DFT results

When TiRh3 [R-3m, rhombohedral] is calculated with vdW-DF-C09, the electronic DOS in a window of about ±0.4 eV centered on the Fermi energy is 0.908 states/eV per atom.